ordered Zr<sub>0.8</sub>Ti<sub>0.2</sub>Mg (P4/mmm, #123), (001)-plane biaxial strain: -1% | HSE12 | density of states within about 0.2 eV of the Fermi level: 0.323 states/eV per atom